Simulation summary

Within RPBE//r2SCAN+rVV10, the removal of one surface atom as SiCl4(g) on monolayer H-terminated Si(111) (one H per top Si atom) after adsorbing 3.5 HCl molecules per nm² (1.15 nm² supercell) (remark: not checked against measurements; a rebuilt layer, which a real surface needn't reach; an upper bound) is found to have a lowest removal energy found among the sites, with any ligands supplied by the surface of 3.78 eV. The removal of one surface atom as Ge(g) on Ge(100)-(2×1), with one H on each dimer atom, after adsorbing 18.8 O per nm² (1.28 nm² cell) was studied in HSE06//r2SCAN+rVV10 (remark: not checked against measurements; a rebuilt layer, which a real surface needn't reach; an upper bound), where its lowest removal energy found among the sites, with any ligands supplied by the surface equals 5.48 eV.